DFT results

Cs2RbPF6 [Fm-3m, cubic] | SCAN | hole mass (harmonic mean over directions) 1.780 m_e
aluminum indium tungsten oxide AlInWO6 [P312, trigonal] | LAK | hole mass (harmonic mean over directions) 0.964 m_e | energy of mixing from Al2WO6 and In2WO6 in the P-31m structure 45.62 meV/atom
Al6NP2As3 [P3m1, trigonal] | r2SCAN | hole mass (harmonic mean over directions) 0.330 m_e
Ba2CaB2Se4O2 [P-1, triclinic] | PBEsol (remark: doubtful) | hole mass (harmonic mean over directions) 1.728 m_e
Sr3SeTe2 [Immm, orthorhombic] | r2SCAN | hole mass (harmonic mean over directions) 0.424 m_e
ordered CdS0.25Se0.5Te0.25 [I-4, tetragonal] | PBEsol | hole mass (harmonic mean over directions) 0.155 m_e | shear modulus (Hill average) 15.36 GPa | Young's modulus (Hill average) 41.88 GPa | elastic constant C11 63.15 GPa | elastic constant C12 45.07 GPa | elastic constant C13 44.98 GPa
In3SiCN3 [Pm, monoclinic] | r2SCAN | hole mass (harmonic mean over directions) 0.355 m_e
silver magnesium aluminum sulfide AgMg2AlS4 [I-42m, tetragonal] | PBEsol | hole mass (harmonic mean over directions) 1.796 m_e | shear modulus (Hill average) 19.46 GPa | Young's modulus (Hill average) 53.05 GPa | elastic constant C11 81.36 GPa | elastic constant C12 58.06 GPa
Sr2AsBr [R-3m, rhombohedral] | TPSS | hole mass (harmonic mean over directions) 0.613 m_e
sodium cadmium antimonide NaCdSb [P4/nmm, tetragonal] | r2SCAN | hole mass (harmonic mean over directions) 0.175 m_e
ordered Ba0.8Ca0.2Te [I4/mmm, tetragonal] | HLE16 | hole mass (harmonic mean over directions) 0.737 m_e
lithium calcium silver chloride LiCa2AgCl6 [R3, rhombohedral] | r2SCAN+D4 (remark: doubtful) | hole mass (harmonic mean over directions) 3.954 m_e